crystal & space group & system & functional & remark & result & measured \\
\hline
andalusite (Al2SiO5) & - & Pb on the Al site (5-fold site), 1 in 8 & PBEsol & doubtful: two programs disagree under PBEsol & substitutional energy 7.99 eV & - \\
SrAuP & Pmmm & - & r2SCAN & - & enthalpy of formation -0.94 eV per atom & - \\
FeCoNiGa & I-4m2 & neutral Fe-on-Ga antisite defect, 32-atom cell & r2SCAN & - & average DOS within approximately ±0.4 eV of the Fermi level 0.524 states/eV per atom; spin polarisation near the Fermi level -33.99 %; net μ_spin per cell 39.03 μB; highest spin moment of any atom 2.927 μB & - \\
(110)-oriented rock-salt zirconium mononitride surface & Fm-3m & 9.7 Å film & MVS & - & workfunction 2.34 eV & ZrN (Fm-3m): work function = 3.9 eV \\
TaPd5Al4 & P4/mmm & (110) surface, 6.3 Å film & optPBE-vdW & - & workfunction 4.78 eV & - \\
NdP5 & P21/m & (001) surface, 5.2 Å film & PBEsol & - & spin polarisation near the Fermi level 77.54 %; highest spin moment of any atom 3.128 μB & - \\
A15 V3Pd & - & Ga on the Pd site, 25% Ga & r2SCAN & - & average DOS within approximately ±0.4 eV of the Fermi level 1.067 states/eV per atom & - \\
Nb3S4 & P63/m & Ta substituting for Nb, 1 in 12 & r2SCAN+SOC & - & average DOS within approximately ±0.4 eV of the Fermi level 0.414 states/eV per atom & - \\